Relaxed structures from a DFT study of Ca on Al's site next to Zr on Al's site in AlN (P63mc)

They can include metastable forms and reference structures, such as a clean host or a free molecule. Learned potentials proposed many of the starting structures, and made any amorphous part.

A periodic cell (Al148CaN150Zr, charge +1, net moment 1 μB), relaxed in HSE06:
300
Lattice="15.5237 0 0 -7.7618 13.4439 0 0 0 14.9044" pbc="T T T"
Al -1.536 4.499 0.001
Al 7.75 4.501 0.001
Al -0.012 7.136 0.001
Al 1.509 9.72 0.027
Al -3.136 12.555 0
Al -0.15 12.58 0.028
N 6.368 12.645 1.847
N 0.031 1.827 1.891
N 3.116 1.797 1.893
N 6.212 1.793 1.894
N 9.295 1.824 1.897
N 12.425 1.797 1.903
N -1.544 4.488 1.901
N 1.559 4.481 1.893
N 4.659 4.473 1.894
N 7.758 4.482 1.899
N 10.867 4.485 1.895
N 3.092 7.134 1.892
N 6.223 7.129 1.896
N -3.103 7.171 1.894
N 0 7.168 1.899
N 9.313 7.171 1.896
N 4.654 9.677 1.85
N -4.656 9.861 1.895
N -1.553 9.859 1.896
N 1.552 9.854 1.906
N 7.753 9.866 1.895
N -0.033 12.55 1.901
N -6.163 12.559 1.894
N -3.101 12.551 1.895
N 2.979 12.606 2.056
Zr 4.681 11.643 2.405
Al 1.568 0.908 2.481
Al 4.66 0.9 2.483
Al 7.76 0.91 2.494
Al 10.839 0.965 2.518
Al 14.013 0.966 2.487
Al 0.011 3.603 2.486
Al 3.108 3.585 2.483
Al 6.21 3.585 2.484
Al 9.309 3.606 2.489
Al 12.422 3.599 2.485
Al -1.557 6.276 2.488
Al 1.544 6.257 2.488
Al 4.659 6.256 2.483
Al 7.774 6.26 2.49
Al 10.868 6.277 2.48
Al 3.076 8.893 2.5
Al 6.246 8.893 2.488
Al -3.11 8.958 2.483
Al -0.017 8.951 2.499
Al 9.319 8.96 2.479
Al -4.639 11.65 2.489
Al -1.575 11.645 2.501
Al 7.841 11.659 2.486
Al 1.477 11.642 2.551
N 1.554 0.898 4.379
N 4.658 0.896 4.379
N 7.764 0.894 4.392
N 10.864 0.92 4.413
N 13.974 0.9 4.385
N 0.002 3.589 4.382
N 3.105 3.586 4.379
N 6.21 3.585 4.38
N 9.313 3.592 4.386
N 12.421 3.589 4.383
N -1.554 6.277 4.382
N 1.55 6.273 4.383
N 4.656 6.273 4.381
N 7.764 6.275 4.385
N 10.866 6.277 4.377
N -3.106 8.963 4.378
N -0.002 8.96 4.39
N 3.102 8.961 4.392
N 6.209 8.959 4.382
N 9.312 8.965 4.377
N 1.525 11.638 4.43
N -4.655 11.65 4.383
N -1.558 11.65 4.392
N 7.766 11.654 4.381
N 4.668 11.645 4.477
Al 0.009 1.801 4.972
Al 3.107 1.795 4.967
Al 6.207 1.795 4.969
Al 9.308 1.807 4.988
Al 12.422 1.804 4.985
Al -1.551 4.485 4.968
Al 1.555 4.48 4.971
Al 4.657 4.478 4.968
Al 7.76 4.483 4.971
Al 10.867 4.487 4.968
Al -3.107 7.17 4.967
Al -0.003 7.164 4.972
Al 3.103 7.157 4.976
Al 6.212 7.16 4.974
Al 9.316 7.171 4.967
Al 1.544 9.849 5.001
Al 4.661 9.825 5.017
Al -4.658 9.858 4.968
Al -1.559 9.856 4.974
Al 7.766 9.858 4.972
Al -6.2 12.553 4.973
Al -3.11 12.551 4.974
Al -0.018 12.551 5
Al 3.076 12.567 4.99
Al 6.242 12.567 5.014
N 0.002 1.794 6.865
N 3.105 1.793 6.862
N 6.206 1.795 6.862
N 9.313 1.796 6.881
N 12.421 1.792 6.881
N -1.551 4.482 6.862
N 1.554 4.481 6.865
N 4.657 4.481 6.863
N 7.759 4.483 6.864
N 10.867 4.485 6.861
N -3.106 7.17 6.862
N -0.001 7.167 6.865
N 3.104 7.167 6.868
N 6.208 7.171 6.867
N 9.314 7.172 6.862
N -4.659 9.859 6.862
N -1.557 9.857 6.866
N 1.552 9.856 6.894
N 4.658 9.853 6.895
N 7.76 9.86 6.867
N -6.211 12.549 6.866
N -3.109 12.55 6.866
N -0.005 12.548 6.892
N 3.097 12.55 6.886
N 6.214 12.551 6.893
Al 12.419 3.592 7.45
Al -1.556 6.272 7.449
Al 7.764 6.274 7.45
Al -4.659 11.65 7.45
Al 1.554 0.899 7.451
Al 4.655 0.899 7.451
Al 7.754 0.905 7.453
Al 10.865 0.899 7.47
Al 13.978 0.904 7.465
Al 0 3.587 7.451
Al 3.105 3.585 7.451
Al 6.208 3.587 7.45
Al 9.314 3.594 7.451
Al 1.551 6.27 7.452
Al 4.658 6.27 7.453
Al 10.866 6.275 7.451
Al -3.11 8.96 7.451
Al -0.011 8.955 7.452
Al 3.105 8.951 7.467
Al 6.216 8.958 7.466
Al 9.315 8.961 7.451
Al -1.564 11.647 7.452
Al 7.768 11.649 7.465
Al 1.552 11.654 7.476
Al 4.653 11.655 7.468
N 1.554 0.898 9.345
N 4.656 0.898 9.346
N 7.753 0.905 9.34
N 0 3.586 9.345
N 3.105 3.585 9.346
N 6.208 3.586 9.345
N 9.315 3.593 9.342
N 12.418 3.593 9.34
N -1.556 6.273 9.343
N 1.552 6.272 9.347
N 4.658 6.27 9.346
N 7.763 6.275 9.343
N 10.865 6.275 9.346
N -3.11 8.96 9.346
N -0.013 8.954 9.342
N 9.314 8.962 9.346
N -4.661 11.649 9.344
N -1.566 11.645 9.343
N 10.866 0.891 9.375
N 13.978 0.897 9.353
N 3.11 8.953 9.355
N 6.212 8.961 9.357
N 7.763 11.65 9.356
N 1.555 11.653 9.391
N 4.651 11.655 9.377
Al 0.006 1.797 9.934
Al 3.105 1.794 9.933
Al 6.203 1.798 9.934
Al 9.303 1.804 9.921
Al 12.429 1.805 9.922
Al -1.552 4.482 9.93
Al 1.553 4.479 9.931
Al 4.657 4.479 9.933
Al 7.76 4.484 9.929
Al 10.867 4.484 9.934
Al -3.108 7.168 9.932
Al -0.005 7.16 9.928
Al 3.106 7.158 9.934
Al 6.211 7.163 9.931
Al 9.314 7.169 9.932
Al 1.546 9.832 9.905
Al -4.66 9.858 9.932
Al -1.561 9.854 9.928
Al 4.66 9.853 9.941
Al 7.767 9.856 9.937
Al -6.206 12.551 9.931
Al -3.115 12.55 9.927
Al -0.027 12.56 9.903
Al 6.216 12.552 9.941
Al 3.112 12.552 9.982
N 0.01 1.798 11.829
N 3.107 1.795 11.83
N 6.204 1.796 11.833
N 9.289 1.812 11.804
N 12.442 1.814 11.802
N -1.547 4.485 11.824
N 1.556 4.479 11.828
N 4.657 4.479 11.829
N 7.756 4.486 11.822
N 10.867 4.482 11.831
N -3.106 7.169 11.83
N -0.003 7.157 11.824
N 3.105 7.158 11.831
N 6.21 7.158 11.823
N 9.314 7.17 11.829
N 1.539 9.815 11.793
N 4.659 9.843 11.84
N -4.658 9.859 11.829
N -1.557 9.856 11.828
N 7.766 9.857 11.831
N -6.201 12.554 11.823
N -3.116 12.552 11.822
N -0.042 12.561 11.794
N 6.223 12.554 11.839
N 3.093 12.542 11.953
Al 1.476 11.607 12.264
Al 1.557 0.9 12.414
Al 4.654 0.898 12.413
Al 7.758 0.905 12.402
Al 13.977 0.914 12.405
Al 10.869 0.99 12.395
Al 0.002 3.59 12.413
Al 3.106 3.585 12.414
Al 6.21 3.589 12.413
Al 9.307 3.601 12.415
Al 12.426 3.599 12.421
Al -1.556 6.269 12.413
Al 1.549 6.266 12.411
Al 4.661 6.267 12.413
Al 7.764 6.271 12.413
Al 10.866 6.275 12.417
Al -0.018 8.939 12.4
Al 3.098 8.946 12.395
Al 6.226 8.942 12.407
Al -3.112 8.958 12.415
Al 9.318 8.959 12.418
Al -1.58 11.649 12.396
Al 7.785 11.649 12.408
Al -4.66 11.651 12.41
Al 4.716 11.619 12.456
N 10.869 1.199 14.229
N 1.15 11.417 14.171
N 1.562 0.902 14.315
N 4.662 0.897 14.315
N 7.776 0.892 14.315
N 13.98 0.922 14.302
N 0.008 3.597 14.311
N 3.108 3.586 14.312
N 6.209 3.588 14.314
N 9.287 3.649 14.309
N 12.449 3.644 14.316
N -1.555 6.279 14.312
N 1.55 6.27 14.312
N 4.66 6.267 14.314
N 7.767 6.274 14.309
N 10.867 6.284 14.314
N -0.04 8.919 14.305
N 6.254 8.903 14.299
N -3.114 8.958 14.313
N 3.091 8.952 14.301
N 9.321 8.959 14.316
N -4.651 11.647 14.307
N -1.61 11.637 14.299
N 7.833 11.646 14.299
N 4.865 11.531 14.35
Ca 2.948 12.552 14.699
Al 4.705 9.765 14.847
Al 6.309 12.57 14.842
Al 0.014 1.809 14.895
Al 3.11 1.799 14.901
Al 6.208 1.805 14.9
Al 9.308 1.88 14.897
Al 12.435 1.857 14.893
Al 1.559 4.478 14.9
Al 4.657 4.475 14.901
Al 10.869 4.494 14.894
Al 3.107 7.143 14.897
Al 6.224 7.138 14.901
Al -3.108 7.168 14.899
Al 9.315 7.169 14.898
Al -1.575 9.846 14.901
Al -4.659 9.858 14.899
Al 7.772 9.856 14.887
Al -6.178 12.556 14.899

A periodic cell (Al148CaN150Zr), relaxed in HSE06:
300
Lattice="15.5237 0 0 -7.7618 13.4439 0 0 0 14.9044" pbc="T T T"
Al 0.007 1.794 0.006
Al 3.104 1.799 0.005
Al 6.202 1.794 0.006
Al 9.277 1.865 0.017
Al 12.455 1.865 0.017
Al -1.532 4.503 0.013
Al 1.558 4.481 0.001
Al 4.651 4.481 0.001
Al 7.741 4.503 0.013
Al 10.866 4.495 0.003
Al -3.104 7.173 0
Al -0.006 7.15 0.009
Al 6.214 7.15 0.009
Al 9.313 7.173 0
Al -4.658 9.86 -0.001
Ca 3.104 12.514 0.016
Al -6.188 12.551 0.007
Al -3.127 12.551 0.007
N -0.002 1.792 1.903
N 3.104 1.795 1.901
N 6.211 1.792 1.903
N 9.313 1.799 1.911
N 12.419 1.799 1.911
N -1.549 4.484 1.908
N 1.553 4.481 1.898
N 4.655 4.481 1.898
N 7.757 4.484 1.908
N 10.866 4.481 1.904
N -3.105 7.17 1.898
N 0 7.164 1.905
N 3.104 7.172 1.898
N 6.209 7.164 1.905
N 9.313 7.17 1.898
N -4.658 9.86 1.897
N -1.554 9.859 1.896
N 1.547 9.86 1.903
N 4.661 9.86 1.903
N 7.763 9.859 1.896
N -0.002 12.546 1.905
N 6.211 12.546 1.905
N -6.205 12.551 1.904
N -3.111 12.551 1.904
N 3.104 12.551 2.232
Al 1.553 0.897 2.486
Al 4.655 0.897 2.486
Al 7.764 0.892 2.495
Al 13.968 0.892 2.495
Al 0.003 3.586 2.487
Al 3.104 3.586 2.486
Al 6.206 3.586 2.487
Al 9.311 3.591 2.498
Al 12.422 3.591 2.498
Al -1.553 6.277 2.49
Al 1.554 6.274 2.484
Al 4.654 6.274 2.484
Al 7.762 6.277 2.49
Al 10.866 6.277 2.484
Al -3.106 8.964 2.481
Al -0.003 8.961 2.485
Al 3.104 8.969 2.482
Al 6.211 8.961 2.485
Al 9.314 8.964 2.481
Al -4.658 11.65 2.488
Al -1.557 11.651 2.485
Al 7.766 11.651 2.485
Al 10.866 0.916 2.562
Al 1.535 11.642 2.559
Al 4.674 11.642 2.559
N 1.553 0.897 4.382
N 4.655 0.897 4.382
N 7.764 0.898 4.399
N 13.968 0.898 4.399
N 0.002 3.587 4.382
N 3.104 3.586 4.382
N 6.206 3.587 4.382
N 9.31 3.59 4.396
N 12.423 3.59 4.396
N -1.555 6.276 4.384
N 1.552 6.272 4.381
N 4.656 6.272 4.381
N 7.764 6.276 4.384
N 10.866 6.277 4.38
N -3.107 8.962 4.379
N -0.006 8.956 4.383
N 3.104 8.962 4.386
N 6.214 8.956 4.383
N 9.316 8.962 4.379
N -4.658 11.65 4.383
N -1.562 11.651 4.383
N 7.77 11.651 4.383
N 10.866 0.942 4.454
N 1.516 11.631 4.45
N 4.693 11.631 4.45
Al 3.104 12.55 4.921
Al 0.004 1.795 4.965
Al 3.104 1.794 4.966
Al 6.204 1.795 4.965
Al 9.308 1.804 5.004
Al 12.424 1.804 5.004
Al -1.547 4.487 4.967
Al 1.554 4.482 4.968
Al 4.654 4.482 4.968
Al 7.755 4.487 4.967
Al 10.866 4.488 4.967
Al -3.106 7.173 4.966
Al -0.001 7.167 4.964
Al 3.104 7.168 4.964
Al 6.209 7.167 4.964
Al 9.315 7.173 4.966
Al 1.545 9.842 4.985
Al 4.663 9.842 4.985
Al -4.658 9.858 4.966
Al -1.556 9.858 4.964
Al 7.764 9.858 4.964
Al -6.206 12.548 4.966
Al -3.11 12.548 4.966
Al -0.018 12.546 4.987
Al 6.227 12.546 4.987
N 0.009 1.798 6.859
N 3.104 1.795 6.861
N 6.2 1.798 6.859
N 9.311 1.797 6.91
N 12.422 1.797 6.91
N -1.546 4.486 6.862
N 1.554 4.482 6.864
N 4.655 4.482 6.864
N 7.755 4.486 6.862
N 10.866 4.49 6.862
N -3.106 7.172 6.864
N 0 7.166 6.86
N 3.104 7.163 6.859
N 6.208 7.167 6.86
N 9.314 7.172 6.864
N 1.55 9.844 6.876
N 4.659 9.844 6.876
N -4.658 9.858 6.864
N -1.557 9.857 6.86
N 7.765 9.857 6.86
N -6.206 12.549 6.862
N -3.109 12.549 6.862
N -0.015 12.548 6.878
N 6.223 12.548 6.878
N 3.104 12.553 6.871
Al 1.557 0.896 7.446
Al 4.651 0.896 7.446
Al 7.74 0.895 7.442
Al 13.992 0.895 7.442
Al 0.004 3.588 7.448
Al 3.104 3.586 7.449
Al 6.204 3.588 7.448
Al 9.31 3.607 7.442
Al 12.422 3.607 7.442
Al -1.552 6.279 7.446
Al 1.552 6.273 7.448
Al 4.656 6.273 7.448
Al 7.76 6.279 7.446
Al -0.008 8.956 7.446
Al 3.104 8.951 7.448
Al 6.217 8.956 7.446
Al 1.547 11.645 7.428
Al 4.661 11.645 7.428
Al -4.658 11.65 7.449
Al 10.866 0.888 7.471
Al 10.866 6.282 7.451
Al -3.107 8.963 7.45
Al 9.315 8.963 7.45
Al -1.564 11.646 7.45
Al 7.772 11.646 7.45
N 1.559 0.895 9.342
N 4.649 0.895 9.342
N 7.731 0.895 9.327
N 14.001 0.895 9.327
N 0.002 3.587 9.346
N 3.104 3.585 9.347
N 6.206 3.587 9.346
N 9.309 3.617 9.332
N 12.423 3.617 9.332
N -1.553 6.281 9.341
N 1.551 6.273 9.345
N 4.657 6.273 9.345
N 7.762 6.281 9.341
N -3.108 8.963 9.348
N -0.015 8.954 9.337
N 3.104 8.951 9.336
N 6.223 8.954 9.337
N 9.316 8.963 9.348
N -4.658 11.649 9.345
N -1.565 11.645 9.343
N 1.537 11.637 9.333
N 4.671 11.637 9.333
N 7.773 11.645 9.343
N 10.866 6.28 9.35
N 10.866 0.894 9.452
Al 0.021 1.796 9.932
Al 3.104 1.793 9.933
Al 6.188 1.796 9.932
Al 9.248 1.831 9.864
Al 12.485 1.831 9.864
Al -1.54 4.498 9.93
Al 1.555 4.484 9.934
Al 4.653 4.484 9.934
Al 7.749 4.498 9.93
Al 10.866 4.493 9.931
Al -3.103 7.174 9.934
Al 0 7.169 9.931
Al 3.104 7.165 9.936
Al 6.209 7.169 9.931
Al 9.312 7.174 9.934
Al 1.544 9.833 9.911
Al 4.665 9.833 9.911
Al -4.658 9.86 9.934
Al -1.556 9.856 9.935
Al 7.765 9.856 9.935
Al -6.205 12.547 9.932
Al -3.111 12.547 9.932
Al -0.016 12.546 9.91
Al 3.104 12.473 9.907
Al 6.224 12.546 9.91
N 0.044 1.804 11.829
N 3.104 1.797 11.83
N 6.165 1.804 11.829
N 9.142 1.897 11.757
N 12.59 1.897 11.757
N -1.522 4.516 11.824
N 1.559 4.485 11.831
N 4.65 4.485 11.831
N 7.731 4.516 11.824
N 10.866 4.475 11.836
N -3.104 7.171 11.833
N 0.001 7.162 11.825
N 3.104 7.158 11.832
N 6.207 7.162 11.825
N 9.313 7.171 11.833
N 1.535 9.796 11.792
N 4.673 9.796 11.792
N -4.658 9.86 11.832
N -1.554 9.858 11.834
N 7.763 9.858 11.834
N 3.104 12.371 11.834
N -6.202 12.551 11.827
N -3.113 12.551 11.827
N -0.021 12.562 11.798
N 6.229 12.562 11.798
Zr 10.866 0.941 12.27
Al 1.572 0.894 12.423
Al 4.637 0.894 12.423
Al 7.684 0.897 12.417
Al 14.048 0.897 12.417
Al 0.014 3.594 12.42
Al 3.104 3.587 12.418
Al 6.195 3.595 12.42
Al 9.267 3.656 12.429
Al 12.465 3.656 12.429
Al -1.544 6.291 12.424
Al 1.553 6.274 12.42
Al 4.656 6.274 12.419
Al 7.752 6.291 12.424
Al 10.866 6.284 12.423
Al -0.011 8.941 12.424
Al 6.22 8.941 12.424
Al -3.108 8.965 12.422
Al 3.104 8.952 12.41
Al 9.316 8.965 12.422
Al -4.658 11.65 12.421
Al 1.467 11.558 12.401
Al 4.741 11.558 12.401
Al -1.567 11.65 12.421
Al 7.775 11.65 12.421
N 10.866 1.193 14.246
N 1.297 11.502 14.22
N 4.912 11.502 14.22
N 1.558 0.9 14.322
N 4.65 0.9 14.322
N 7.76 0.897 14.315
N 13.972 0.897 14.315
N 0.004 3.587 14.32
N 3.104 3.585 14.317
N 6.204 3.587 14.32
N 9.284 3.643 14.319
N 12.448 3.642 14.319
N -1.554 6.276 14.32
N 1.553 6.269 14.319
N 4.656 6.269 14.319
N 7.763 6.276 14.32
N 10.866 6.281 14.317
N -0.037 8.908 14.318
N 6.246 8.908 14.318
N -3.113 8.959 14.317
N 3.104 8.966 14.316
N 9.321 8.959 14.317
N -1.616 11.65 14.315
N 7.824 11.65 14.315
N -4.658 11.651 14.316
Al 3.104 7.172 14.902
Al 1.501 9.817 14.897
Al 4.707 9.817 14.897
Al -1.56 9.855 14.898
Al 7.769 9.855 14.898
Al -0.057 12.519 14.899
Al 6.266 12.519 14.899

A periodic cell (Al148CaN150Zr, charge -1, net moment 1 μB), relaxed in HSE06:
300
Lattice="15.5237 0 0 -7.7618 13.4439 0 0 0 14.9044" pbc="T T T"
Al 0.01 1.801 0.002
Al 3.108 1.794 0.003
Al 6.209 1.793 0.008
Al 9.295 1.872 0.013
Al 12.473 1.872 0.014
Al -1.535 4.502 0.007
Al 1.557 4.479 0.002
Al 4.657 4.478 0.003
Al 7.752 4.5 0.007
Al 10.869 4.496 0
Al -0.009 7.145 0.007
Al -3.106 7.171 -0.001
Al 3.103 7.158 0.002
Al 6.221 7.152 0.005
Al 9.313 7.172 -0.001
Al -1.565 9.849 0
Al 1.51 9.772 0.014
Al -4.659 9.859 -0.001
Al -6.188 12.547 0.005
Al -3.126 12.547 0.007
Al -0.079 12.525 0.013
N 4.653 9.558 1.796
N 2.768 12.742 1.832
N 6.467 12.702 1.796
N 0.035 1.849 1.897
N 3.111 1.798 1.899
N 6.2 1.798 1.902
N 12.425 1.806 1.913
N 9.264 1.879 1.902
N -1.549 4.492 1.907
N 1.554 4.48 1.899
N 4.656 4.473 1.899
N 7.753 4.493 1.903
N 10.868 4.493 1.903
N 3.073 7.111 1.897
N 6.236 7.115 1.9
N -3.105 7.17 1.899
N -0.008 7.162 1.907
N 9.317 7.171 1.9
N 1.544 9.847 1.912
N -4.657 9.856 1.9
N -1.562 9.852 1.903
N 7.758 9.861 1.892
N -3.119 12.55 1.903
N -0.099 12.548 1.902
N -6.149 12.552 1.9
Ca 4.619 11.673 2.388
Al 1.557 0.9 2.478
Al 4.654 0.896 2.485
Al 7.757 0.899 2.479
Al 14.021 0.933 2.478
Al 10.8 0.966 2.488
Al 0.008 3.606 2.493
Al 3.104 3.585 2.484
Al 6.208 3.587 2.485
Al 9.301 3.627 2.499
Al 12.421 3.596 2.495
Al -1.559 6.278 2.493
Al 1.538 6.256 2.493
Al 4.656 6.268 2.478
Al 7.772 6.266 2.494
Al 10.868 6.282 2.486
Al 3.097 8.901 2.478
Al 6.212 8.909 2.473
Al -3.111 8.957 2.486
Al -0.008 8.956 2.495
Al 9.308 8.966 2.48
Al -4.646 11.646 2.494
Al -1.595 11.642 2.499
Al 1.459 11.674 2.488
Al 7.809 11.676 2.473
N 1.553 0.899 4.381
N 4.655 0.896 4.385
N 7.76 0.897 4.386
N 10.857 0.914 4.395
N 13.975 0.903 4.389
N 0 3.593 4.391
N 3.103 3.586 4.384
N 6.209 3.587 4.385
N 9.311 3.599 4.397
N 12.418 3.592 4.392
N -1.557 6.277 4.389
N 1.545 6.27 4.391
N 4.655 6.272 4.381
N 7.765 6.274 4.392
N 10.866 6.279 4.384
N -3.109 8.961 4.384
N -0.007 8.96 4.392
N 3.101 8.956 4.389
N 6.207 8.958 4.384
N 9.311 8.964 4.381
N -4.656 11.648 4.392
N -1.566 11.647 4.397
N 1.532 11.65 4.395
N 7.764 11.656 4.384
N 4.649 11.656 4.645
Al 0.001 1.796 4.968
Al 3.103 1.793 4.966
Al 6.208 1.794 4.965
Al 9.309 1.801 4.977
Al 12.417 1.79 4.97
Al -1.553 4.484 4.973
Al 1.553 4.481 4.974
Al 4.656 4.482 4.966
Al 7.757 4.486 4.976
Al 10.866 4.488 4.973
Al -3.108 7.172 4.972
Al -0.003 7.169 4.973
Al 3.102 7.168 4.968
Al 6.207 7.171 4.967
Al 9.313 7.175 4.969
Al -4.662 9.858 4.969
Al -1.558 9.856 4.973
Al 1.553 9.861 4.97
Al 4.654 9.854 5.011
Al 7.753 9.864 4.961
Al -6.211 12.549 4.967
Al -3.111 12.55 4.976
Al -0.01 12.548 4.977
Al 3.087 12.558 5.008
Al 6.212 12.553 5.011
N 0.005 1.801 6.866
N 3.106 1.794 6.865
N 6.206 1.794 6.863
N 9.309 1.8 6.878
N 12.416 1.794 6.876
N -1.552 4.484 6.868
N 1.554 4.48 6.869
N 4.656 4.479 6.865
N 7.758 4.482 6.87
N 10.866 4.487 6.869
N -3.106 7.171 6.868
N -0.002 7.168 6.868
N 3.1 7.161 6.866
N 6.211 7.163 6.865
N 9.315 7.171 6.866
N 4.656 9.826 6.911
N -4.657 9.858 6.866
N -1.558 9.857 6.868
N 1.55 9.861 6.876
N 7.762 9.859 6.864
N -0.009 12.548 6.878
N -6.203 12.55 6.865
N -3.107 12.551 6.87
N 3.069 12.568 6.911
N 6.238 12.566 6.911
Al 1.554 0.898 7.448
Al 12.418 3.589 7.449
Al 4.656 6.272 7.448
Al 7.762 6.274 7.449
Al -0.004 8.962 7.448
Al 9.313 8.963 7.448
Al -4.657 11.651 7.449
Al 4.652 11.655 7.401
Al 4.656 0.899 7.452
Al 7.757 0.899 7.45
Al 10.86 0.902 7.475
Al 13.978 0.907 7.459
Al 0.001 3.588 7.451
Al 3.106 3.585 7.452
Al 6.207 3.584 7.452
Al 9.312 3.592 7.451
Al -1.554 6.275 7.453
Al 1.55 6.271 7.451
Al 10.866 6.276 7.454
Al -3.108 8.962 7.454
Al 3.099 8.951 7.459
Al 6.215 8.954 7.457
Al -1.559 11.65 7.451
Al 1.544 11.655 7.475
Al 7.772 11.651 7.457
N 1.557 0.899 9.344
N 4.658 0.898 9.35
N 7.756 0.9 9.343
N 13.978 0.909 9.35
N 0.002 3.589 9.346
N 3.106 3.584 9.349
N 6.209 3.583 9.35
N 9.315 3.592 9.345
N 12.419 3.595 9.342
N -1.555 6.275 9.347
N 1.55 6.271 9.346
N 4.657 6.268 9.344
N 7.765 6.272 9.344
N 10.867 6.276 9.35
N -3.106 8.961 9.35
N -0.008 8.958 9.342
N 3.097 8.951 9.35
N 6.22 8.953 9.349
N 9.32 8.959 9.343
N -4.654 11.649 9.344
N -1.558 11.647 9.345
N 7.775 11.647 9.349
N 4.655 11.653 9.341
N 10.865 0.896 9.381
N 1.552 11.653 9.381
Al 0.007 1.797 9.933
Al 3.106 1.793 9.937
Al 6.209 1.793 9.942
Al 9.303 1.801 9.928
Al 12.427 1.805 9.926
Al -1.551 4.483 9.932
Al 1.553 4.481 9.935
Al 4.658 4.48 9.937
Al 7.761 4.483 9.932
Al 10.868 4.484 9.935
Al -3.105 7.17 9.937
Al -0.001 7.168 9.932
Al 3.104 7.162 9.933
Al 6.211 7.163 9.928
Al 9.314 7.17 9.934
Al 1.546 9.846 9.926
Al -4.657 9.859 9.934
Al -1.554 9.857 9.935
Al 4.659 9.852 9.908
Al 7.768 9.855 9.928
Al -3.107 12.548 9.932
Al 6.216 12.549 9.908
Al -6.202 12.55 9.928
Al -0.013 12.553 9.928
Al 3.117 12.541 9.968
N 0.012 1.8 11.825
N 3.109 1.794 11.833
N 6.213 1.79 11.841
N 9.291 1.814 11.813
N 12.432 1.815 11.806
N -1.546 4.486 11.826
N 1.556 4.479 11.83
N 4.659 4.477 11.833
N 7.757 4.484 11.825
N 10.869 4.485 11.832
N -3.104 7.17 11.833
N -0.001 7.162 11.826
N 3.105 7.156 11.825
N 6.211 7.152 11.817
N 9.315 7.169 11.83
N 1.539 9.836 11.806
N 4.663 9.829 11.803
N -4.656 9.858 11.83
N -1.555 9.855 11.832
N 7.771 9.853 11.816
N -6.193 12.555 11.817
N -3.11 12.55 11.825
N -0.03 12.556 11.813
N 6.238 12.557 11.803
N 3.126 12.535 11.928
Al 1.556 0.897 12.419
Al 4.659 0.895 12.422
Al 7.772 0.89 12.43
Al 13.975 0.907 12.396
Al 10.857 0.967 12.386
Al 0.003 3.588 12.418
Al 3.106 3.584 12.42
Al 6.212 3.584 12.422
Al 9.309 3.601 12.419
Al 12.427 3.598 12.423
Al -1.551 6.273 12.419
Al 1.552 6.27 12.418
Al 4.659 6.27 12.419
Al 7.762 6.273 12.417
Al 10.866 6.277 12.422
Al -0.007 8.949 12.423
Al 6.224 8.943 12.396
Al -3.107 8.961 12.422
Al 3.097 8.954 12.396
Al 9.316 8.961 12.42
Al -1.569 11.648 12.419
Al 1.486 11.624 12.385
Al 4.736 11.606 12.401
Al 7.786 11.648 12.396
Al -4.656 11.652 12.417
N 1.559 0.898 14.318
N 4.659 0.896 14.32
N 7.775 0.889 14.333
N 13.979 0.925 14.282
N 10.899 1.179 14.257
N 0.006 3.594 14.313
N 3.107 3.584 14.317
N 6.211 3.584 14.32
N 9.296 3.641 14.309
N 12.446 3.646 14.318
N -1.556 6.276 14.315
N 1.548 6.264 14.313
N 4.659 6.267 14.318
N 7.768 6.273 14.309
N 10.867 6.284 14.317
N -0.04 8.909 14.318
N 3.083 8.942 14.282
N 6.259 8.908 14.274
N -3.114 8.957 14.317
N 9.323 8.958 14.315
N 1.323 11.482 14.256
N 4.858 11.536 14.281
N -4.653 11.647 14.309
N -1.611 11.639 14.309
N 7.834 11.636 14.274
Zr 3.023 12.594 14.663
Al 4.698 9.756 14.877
Al 7.765 9.857 14.89
Al 6.32 12.564 14.877
